Computed values

cation–anion codoped Pca2₁ ZrO2 (Gd on 6.25% of cation sites, F on 3.12% of anion sites), stress-free, one quasi-random Zr30Gd2O62F2 cell; HSE; ⟨ε^S⟩, static relative permittivity: 24.6; clamped static relative permittivity along a (long axis): 20.5; clamped static relative permittivity along b: 26.3; static dielectric constant parallel to the polarization axis c at constant strain: 26.9
polar o-HfO2 with 18.8% of the cations replaced by Al and 4.69% of the O sites left vacant as compensation, stress-free, one quasi-random Hf26Al6O61 cell; r2SCAN+rVV10 (remark: the polar phase is strongly distorted); ⟨ε^S⟩, static relative permittivity: 25.7; clamped static relative permittivity along a (long axis): 18.5; clamped static relative permittivity along b: 24.5; static dielectric constant parallel to the polarization axis c at constant strain: 34.2
t-ZrO2 (P42/nmc), clamped to the polar phase's (111) plane at -1% biaxial strain, in its own lowest orientation; r2SCAN+rVV10 (remark: this method missed its lab check); ⟨ε^S⟩, static relative permittivity: 49.6; static ε^S_33 in the film frame, fourfold axis at ~55° to the film normal: 63.1; smallest principal static relative permittivity, strain-clamped: 18.2; second-largest principal static permittivity at constant strain: 47.3; largest principal static dielectric constant at fixed strain: 83.4
Ba-doped m-HfO2 (P21/c), 3.12 cat% Ba, with 1.56% compensating O vacancies, clamped to the polar phase's (111) plane at +2% biaxial strain, in its own lowest orientation, one quasi-random Hf31BaO63 cell; r2SCAN+rVV10 (remark: not checked against measurements); ⟨ε^S⟩, static relative permittivity: 18.5; zero-frequency out-of-plane permittivity, strain-clamped, with long axis roughly 55° and twofold axis roughly 55° from the film normal and the normal in the obtuse monoclinic angle: 19.7; orientationally averaged ε_∞: 4.70; smallest principal static relative permittivity, strain-clamped: 15.6; second-largest principal static permittivity at constant strain: 19.7; largest principal static dielectric constant at fixed strain: 20.2
(001)-oriented TiO2/HfO2 superlattice in the rutile structure, 3 and 3 cation planes in turn, stress-free, space group Pm, the ideal rutile cell's axes a ≤ b, single domain at 0 K and fixed strain; r2SCAN+rVV10 with PBEsol's Born charges and ε∞ (remark: this method missed its lab check; functionals give different space groups; the cell is polar, so this may be a frozen ferroelectric's response; undoped rutile TiO2 comes out much too soft); average total (electronic + ionic) dielectric constant: 97.5; out-of-plane static dielectric constant: 63.0; ε_s along a: 135; b-axis static dielectric constant: 94.0; static permittivity ε_c: 63.0
polar Pca2₁ phase of ZrO2 with 6.25 cat.% Si, (001) film at -2% biaxial strain, one quasi-random Zr30Si2O64 cell; DFT-LDA (remark: not checked against measurements); ⟨ε^S⟩, static relative permittivity: 30.5; film k value (static, out-of-plane, fixed strain): 42.2; orientationally averaged ε_∞: 5.40; clamped static relative permittivity along a (long axis): 19.6; clamped static relative permittivity along b: 29.5; static dielectric constant parallel to the polarization axis c at constant strain: 42.2
rutile-structured TiO2 with Nd-for-Ti and F-for-O substitutions (1 and 1, respectively, per 8-f.u. supercell), lowest arrangement found, stress-free, space group P1, the ideal rutile cell's axes a ≤ b, single domain at 0 K and fixed strain; r2SCAN+rVV10 with PBEsol's Born charges and ε∞ (remark: this method missed its lab check; the rutile cell is partly reconstructed; the cell is polar, so this may be a frozen ferroelectric's response; undoped rutile TiO2 comes out much too soft); average total (electronic + ionic) dielectric constant: 39.0; ε_s along a: 32.5; b-axis static dielectric constant: 33.2; static permittivity ε_c: 51.4
tetragonal (P42/nmc) HfO2 doped with 6.25 at.% Ti (cation basis), clamped to the polar phase's (001) plane at 0% biaxial strain, in its own lowest orientation, one quasi-random Hf30Ti2O64 cell; GGA-PBEsol (remark: the same calculation in r2SCAN+rVV10 missed its lab check; the tetragonal cell is distorted, and is tetragonal only on average); ⟨ε^S⟩, static relative permittivity: 33.0; static ε_zz at fixed strain, z along the film normal and the fourfold axis normal to z: 39.4; smallest principal static relative permittivity, strain-clamped: 20.0; second-largest principal static permittivity at constant strain: 37.9; largest principal static dielectric constant at fixed strain: 41.3
12.5 cat.% Gd + 6.25 cat.% Ce co-doped tetragonal ZrO2 (P42/nmc) with compensating O vacancies on 3.12% of O sites, stress-free, one quasi-random Zr26Gd4Ce2O62 cell; GGA-PBEsol (remark: the same calculation in r2SCAN+rVV10 missed its lab check; the tetragonal cell is distorted, and is tetragonal only on average); ⟨ε^S⟩, static relative permittivity: 35.9; smallest principal static relative permittivity, strain-clamped: 27.6; second-largest principal static permittivity at constant strain: 35.9; largest principal static dielectric constant at fixed strain: 44.1
t-Hf0.25Zr0.75O2 (space group P42/nmc) with uncompensated vacancies on 3.12% of the O sublattice, stress-free, one quasi-random Zr24Hf8O62 cell; HSE (remark: the same calculation in r2SCAN+rVV10 missed its lab check); ⟨ε^S⟩, static relative permittivity: 54.6; smallest principal static relative permittivity, strain-clamped: 18.4; second-largest principal static permittivity at constant strain: 72.1; largest principal static dielectric constant at fixed strain: 73.3
rutile TiO2 with 1 Bi for Ti and 1 interstitial H in 8 formula units, lowest arrangement found, stress-free, space group P1, the ideal rutile cell's axes a ≤ b, single domain at 0 K and fixed strain; DFT-LDA (remark: the same calculation in r2SCAN+rVV10 missed its lab check; the cell is polar, so this may be a frozen ferroelectric's response; undoped rutile TiO2 comes out much too soft); average total (electronic + ionic) dielectric constant: 60.6; ε_s along a: 50.1; b-axis static dielectric constant: 57.0; static permittivity ε_c: 74.7
anatase TiO2 with 1 La for Ti and 1 Sb for Ti in 8 formula units, lowest arrangement found, stress-free, space group P1, the ideal anatase cell's axes a ≤ b, single domain at 0 K and fixed strain; GGA-PBEsol (remark: the same calculation in r2SCAN+rVV10 missed its lab check; the cell is polar, so this may be a frozen ferroelectric's response); average total (electronic + ionic) dielectric constant: 39.9; ε_s along a: 26.3; b-axis static dielectric constant: 70.7; static permittivity ε_c: 22.8
TiO2 (anatase, 16 f.u.) with 2 of the Ti sites occupied by Dy and 1 of the O sites vacant, lowest arrangement found, stress-free, space group P1, the ideal anatase cell's axes a ≤ b, single domain at 0 K and fixed strain; GGA-PBEsol (remark: the same calculation in r2SCAN+rVV10 missed its lab check; the anatase cell is probably only metastable; functionals disagree on whether it's polar; the cell is polar, so this may be a frozen ferroelectric's response); average total (electronic + ionic) dielectric constant: 42.4; ε_s along a: 54.2; b-axis static dielectric constant: 46.1; static permittivity ε_c: 26.9
Gd/Ta co-substituted Hf0.5Zr0.5O2 (monoclinic, P21/c) with cation fractions of 12.5% and 12.5%, respectively, stress-free, one quasi-random Hf12Zr12Gd4Ta4O64 cell; r2SCAN+rVV10; ⟨ε^S⟩, static relative permittivity: 19.7; smallest principal static relative permittivity, strain-clamped: 15.8; second-largest principal static permittivity at constant strain: 20.8; largest principal static dielectric constant at fixed strain: 22.6
TiO2 (rutile), (111) film strained 25% of the way to the lattice of SnO2, space group C2/c, the ideal rutile cell's axes a ≤ b, single domain at 0 K and fixed strain; DFT-LDA (remark: the same calculation in r2SCAN+rVV10 missed its lab check; its symmetry isn't settled; undoped rutile TiO2 comes out much too soft); average total (electronic + ionic) dielectric constant: 640; static dielectric constant ε_s normal to the film plane: 388; ε_s along a: 398; b-axis static dielectric constant: 398; static permittivity ε_c: 1110
rutile TiO2 with 2 Al for Ti and 1 O vacancy in 12 formula units, one quasi-random cell, stress-free, space group P1, the ideal rutile cell's axes a ≤ b, single domain at 0 K and fixed strain; GGA-PBEsol (remark: the same calculation in r2SCAN+rVV10 missed its lab check; the cell is polar, so this may be a frozen ferroelectric's response; undoped rutile TiO2 comes out much too soft); average total (electronic + ionic) dielectric constant: 183; ε_s along a: 167; b-axis static dielectric constant: 171; static permittivity ε_c: 209
tetragonal (P42/nmc) Hf0.5Zr0.5O2 doped with 6.25 at.% Si (cation basis), clamped to the polar phase's (001) plane at -1% biaxial strain, in its own lowest orientation, one quasi-random Hf15Zr15Si2O64 cell; GGA-PBEsol (remark: the same calculation in r2SCAN+rVV10 missed its lab check; the tetragonal cell is distorted, and is tetragonal only on average); ⟨ε^S⟩, static relative permittivity: 31.1; static ε_zz at fixed strain, z along the film normal and the fourfold axis normal to z: 35.3; smallest principal static relative permittivity, strain-clamped: 19.9; second-largest principal static permittivity at constant strain: 34.5; largest principal static dielectric constant at fixed strain: 38.9
polar o-HfO2 with 6.25% of the cations replaced by Sm and 1.56% of the O sites left vacant as compensation, stress-free, one quasi-random Hf30Sm2O63 cell; r²SCAN; ⟨ε^S⟩, static relative permittivity: 22.1; clamped static relative permittivity along a (long axis): 19.5; clamped static relative permittivity along b: 23.6; static dielectric constant parallel to the polarization axis c at constant strain: 23.3
Gd-doped m-HfO2 (P21/c), 6.25 cat% Gd, with 1.56% compensating O vacancies, clamped to the polar phase's (111) plane at +2% biaxial strain, in its own lowest orientation, one quasi-random Hf30Gd2O63 cell; GGA-PBEsol (remark: not checked against measurements); ⟨ε^S⟩, static relative permittivity: 19.0; zero-frequency out-of-plane permittivity, strain-clamped, with long axis roughly 55° and twofold axis roughly 55° from the film normal and the normal in the obtuse monoclinic angle: 19.6; orientationally averaged ε_∞: 5.04; smallest principal static relative permittivity, strain-clamped: 15.9; second-largest principal static permittivity at constant strain: 20.3; largest principal static dielectric constant at fixed strain: 20.7
Sn-doped rutile TiO2 (1 Sn replacing Ti in 8 formula units), stress-free, space group C2/m, the ideal rutile cell's axes a ≤ b, single domain at 0 K and fixed strain; DFT-LDA (remark: the same calculation in r2SCAN+rVV10 missed its lab check; undoped rutile TiO2 comes out much too soft); average total (electronic + ionic) dielectric constant: 340; ε_s along a: 412; b-axis static dielectric constant: 412; static permittivity ε_c: 195
Ca-doped m-HfO2 (P21/c), 3.12 cat% Ca, with 1.56% compensating O vacancies, clamped to the polar phase's (001) plane at +3% biaxial strain, in its own lowest orientation, one quasi-random Hf31CaO63 cell; r2SCAN+rVV10 (remark: not checked against measurements); ⟨ε^S⟩, static relative permittivity: 17.5; static permittivity normal to the film at fixed strain, with its long axis in the film's plane and its twofold axis in the film's plane: 19.1; orientationally averaged ε_∞: 4.50; smallest principal static relative permittivity, strain-clamped: 15.0; second-largest principal static permittivity at constant strain: 18.4; largest principal static dielectric constant at fixed strain: 19.3
polar o-HfO2 with 9.38% of the cations replaced by Pb and 4.69% of the O sites left vacant as compensation, stress-free, one quasi-random Hf29Pb3O61 cell; GGA-PBEsol; ⟨ε^S⟩, static relative permittivity: 24.7; clamped static relative permittivity along a (long axis): 22.2; clamped static relative permittivity along b: 24.4; static dielectric constant parallel to the polarization axis c at constant strain: 27.4
tetragonal (P42/nmc) HfO2 with Er on 6.25% of the cation sites and compensating vacancies on 1.56% of the O sites, clamped to the polar phase's (111) plane at +2% biaxial strain, in its own lowest orientation, one quasi-random Hf30Er2O63 cell; GGA-PBEsol (remark: the same calculation in r2SCAN+rVV10 missed its lab check; the tetragonal cell is distorted, and is tetragonal only on average); ⟨ε^S⟩, static relative permittivity: 28.3; static ε^S_33 in the film frame, fourfold axis at ~55° to the film normal: 25.1; smallest principal static relative permittivity, strain-clamped: 20.5; second-largest principal static permittivity at constant strain: 29.4; largest principal static dielectric constant at fixed strain: 34.9
rutile TiO2 with 2 Sc for Ti and 1 O vacancy in 8 formula units, lowest arrangement found, (110) film clamped to the lattice of MoO2, space group Cm, the ideal rutile cell's axes a ≤ b, single domain at 0 K and fixed strain; GGA-PBEsol (remark: the same calculation in r2SCAN+rVV10 missed its lab check; for one orientation of the dopants; undoped rutile TiO2 comes out much too soft); average total (electronic + ionic) dielectric constant: 27.3; static dielectric constant ε_s normal to the film plane: 10.1; ε_s along a: 29.0; b-axis static dielectric constant: 28.5; static permittivity ε_c: 24.6